Computed values

| Formula | Space group | Case | Method | Remark | net magnetic moment μ [μB per atom] |
|---|---|---|---|---|---|
| (11-20)-oriented Ag3Co4Ir surface | P3m1, trigonal | 4.0 Å film | DFT (r2SCAN) | - | 1.1 |
| (11-20)-oriented PdCo3Ti4 surface | R-3m, rhombohedral | 8.5 Å film | DFT-PBEsol | - | 0.0 |
| (010)-oriented Co5Cr surface | Amm2, orthorhombic | 6.1 Å film | DFT (r2SCAN) | doubtful | 1.3 |
| AlNiGd | P-62m, hexagonal | - | DFT-PBEsol | - | 2.4 |